First-principles data

thermally driven ALD of Rh on Rh(111) with rhodium 2,4-pentanedionate, Rh(C5H7O2)3, followed by N2O, doses: 10 Pa for 2 s then 100 Pa for 10 s, with 5 s purges, acac: acetylacetonate by a mean-field microkinetic model on optB88-vdW//rev-vdW-DF2 (worse than guessing on published processes) (remark: this model missed its lab check; the model has no sink for the precursor's carbon, so any that stays limits growth; self-limited growth) -> net growth per cycle (GPC) of Rh at 300 °C 0.81 atoms/nm², net growth per cycle (GPC) of Rh at 400 °C 0.92 atoms/nm²